First-principles data

| Formula | Symmetry | Functional | Rigidity modulus [GPa] | Tensile modulus [GPa] | Poisson's ratio (μ) | Density [g/cm3] | Incompressibility K [GPa] | Universal anisotropy index A^U |
|---|---|---|---|---|---|---|---|---|
| La3Ni4Ga4 | I-43m | r2SCAN meta-GGA | 39.3 | 104 | 0.32 | 7.41 | 96.0 | 0.00 |
| ScIrAl | Pnma | r2SCAN meta-GGA | 43.2 | 118 | 0.37 | 8.58 | 145 | 0.34 |